[r2SCAN+rVV10] Pca2_1 Hf0.5Zr0.5O2(111) ferroelectric capacitor with Mo(111) electrodes under short-circuit boundary conditions, 6 cation planes thick, ordered alloy, bcc Mo strained to fit the film, abrupt single-domain model, polarization counted from cubic fluorite, at the interface that the polarization points away from (remark: not checked against measurements; the electrode is strained by up to 7.2%): 2D density of O(film)···Mo(electrode) close contacts = 15.5 per nm², minimum d(O–Mo) across the interface (film O, electrode Mo) = 2.09 angstrom, interatomic distance averaged over O(film)···Mo(electrode) contacts = 2.23 angstrom, 2D density of Hf(film)···Mo(electrode) close contacts = 15.5 per nm², minimum d(Hf–Mo) across the interface (film Hf, electrode Mo) = 2.93 angstrom, interatomic distance averaged over Hf(film)···Mo(electrode) contacts = 3.54 angstrom